Calculated properties

Q: What does mBJ give for KBe2BO3F2 (R32) (-0.8% uniaxial strain along [11-20])?
A: The electron band mass is 0.69 m_e.

Task: estimate the PBE+D3(BJ) result for tin platinum sulfide (SnPt2S6) (P-31m, #162) ((0001) biaxial strain, ε = -2%) (remark: doubtful).
Answer: electron band mass 0.66 m_e